trigonal S3 Se3 Sn2 Zr1 (space group P3m1, #156), -0.75% uniaxial strain along [11-20]
functional: SCAN+rVV10
V/N: 24.5 Å³/atom